DFT results

r²SCAN+rVV10 run on Sr2SiS4 (P21/m), (11-2) surface finished: surface energy = 0.58 J/m2
DFT-PBEsol run on Ti6PtSb (Pm-3, no. 200), (221) facet finished: surface energy = 2.16 J/m2
DFT-r2SCAN run on wurtzite-derived zinc antimony nitride (Cmc2_1, no. 36) finished: magnetic moment = 0.00 μB/atom
DFT-r2SCAN run on BaAu2Zn3 (C2/m, no. 12), (001) facet finished: work function = 2.00 eV
DFT-PBEsol run on NbCoGe (Pnma, no. 62), V_Nb^× finished: change of the net moment by a vacancy = 0.00 μB
r²SCAN+rVV10 run on Zn2Sn2Sb3P (C2), interstitial Na (remark: may include the filling of a band) finished: binding energy of one added Na atom = -0.31 eV, voltage for one added Na atom = -0.31 V
DFT-r2SCAN run on Ge32Se31S (Pm-3m, no. 221) finished: magnetic moment = 0.00 μB/atom
the study of adsorption in HSE06+D4 (starting from r²SCAN's structures) run on Ta2Nb5Mo4 (C2/m, no. 12), (112) facet finished: adsorption energy of H by HSE06+D4 = -1.21 eV, adsorption energy of Cl by HSE06+D4 = -2.75 eV, adsorption energy of H less that of Cl by HSE06+D4 = 1.54 eV